Simulation summary

We ran DFT-HSE06 on tetragonal BaAuSiGe$_{2}$ in I4mm, No. 107 and found that its volume is 21.7 A^3/atom.